Compound	Space group	Case	Method	Remark	Result
trigonal Ga<sub>3</sub>PAs<sub>2</sub>	P3m1, trigonal	+3.38% shear, axes [1-100] and [0001]	PBEsol	-	E<sub>strain</sub> 3.273 meV atom⁻¹; shear stress τ 1.439 GPa
InAlGa₂O₆	No. 146	uniaxial [11̄00] strain of +2%	PET-MAD-S 1.6+D3(BJ) (machine-learned potential)	-	V/N 10.1 Å^3/atom
hexagonal CaSeO<sub>4</sub>	P6<sub>2</sub>22, hexagonal	-	LDA	-	average electron effective mass 0.54 m₀
orthorhombic Al<sub>4</sub>P<sub>3</sub>As	Pmm2, orthorhombic	-	LDA	without LO-TO splitting	highest Γ-point phonon frequency 439 cm-1
Bi5PSe3Te3	P3m1	-	rVV10	-	V/N 31.8 Å^3/atom
MgSeO4	Cmcm	+3% biaxial strain in the (001) plane	PET-MAD-S 1.6 (machine-learned potential)	-	V/N 12.6 Å^3/atom
trigonal HgZn<sub>5</sub>SeTe<sub>5</sub>	P3m1, trigonal	-	PBEsol	-	density 6.151 g/cm^3; mean nearest-neighbor separation 2.602 Å; unit-cell edge length a 4.278 Å; unit cell dimension c 21.20 Å; average Hg-site bond length (4 nearest neighbors) 2.759 Å
tetragonal MnFe<sub>2</sub>Pt<sub>9</sub>	P4/mmm, tetragonal	-	PBE	-	D(E) averaged from about 0.4 eV below to about 0.4 eV above E<sub>F</sub> 0.937 states/eV per atom; spin polarization P close to the Fermi level -20.67 %; largest atomic spin magnetic moment 3.807 μB